{"compound": "ordered Hf0.5Zr0.5N(010) surface", "space_group": "C2/m, no. 12", "system": "film thickness 4.7 Å", "method": "SevenNet-0 (machine-learned potential)", "surface formation energy [J m⁻²]": 2.1}
{"compound": "Ru3Ti5(110) surface", "space_group": "P4/mmm, no. 123", "system": "film thickness 6.5 Å", "method": "DFT (PBEsol)", "surface formation energy [J m⁻²]": 2.5}
{"compound": "S2SeY4(11-20) surface", "space_group": "R-3m, no. 166", "system": "film thickness 5.8 Å", "method": "DFT (PBEsol)", "surface formation energy [J m⁻²]": 1.1}
{"compound": "Zr6C3N2", "space_group": "C2/m", "system": "(110) surface, 4.7 Å film", "method": "SG4", "remark": "doubtful: it includes the strain energy of another functional's geometry", "surface formation energy [J m⁻²]": 2.7}
{"compound": "CoGeNi(110) surface", "space_group": "Pmc2_1, no. 26", "system": "film thickness 10.0 Å", "method": "DFT (LDA)", "remark": "doubtful: it includes the strain energy of another functional's geometry", "surface formation energy [J m⁻²]": 2.6}
{"compound": "MoNbW(110) surface", "space_group": "I4mm, no. 107", "system": "film thickness 11.2 Å", "method": "r2SCAN+SOC", "surface formation energy [J m⁻²]": 3.0}
{"compound": "CoGaMnNb(110) surface", "space_group": "F-43m, no. 216", "system": "film thickness 4.2 Å", "method": "HISS", "remark": "doubtful: it includes the strain energy of another functional's geometry", "surface formation energy [J m⁻²]": 1.0}
{"compound": "cerium antimonide(001) surface", "space_group": "Fm-3m, no. 225", "system": "film thickness 6.3 Å", "method": "PBEsol+SOC", "surface formation energy [J m⁻²]": 0.7}
{"compound": "BaAgSeF", "space_group": "P4/nmm", "system": "(100) surface, 8.6 Å film", "method": "DFT (PBEsol)", "surface formation energy [J m⁻²]": 0.6}
{"compound": "BCaNRu(100) surface", "space_group": "P4/nmm, no. 129", "system": "film thickness 5.4 Å", "method": "DFT (PBEsol)", "surface formation energy [J m⁻²]": 1.8}
{"compound": "AlCa4Zn(110) surface", "space_group": "P4/mmm, no. 123", "system": "film thickness 13.0 Å", "method": "MACE-MPA-0 (machine-learned potential)", "surface formation energy [J m⁻²]": 0.6}
{"compound": "AgBr6K2Ni(10-10) surface", "space_group": "R-3, no. 148", "system": "film thickness 4.2 Å", "method": "hybrid DFT (HSE06)", "remark": "doubtful: it includes the strain energy of another functional's geometry", "surface formation energy [J m⁻²]": 0.1}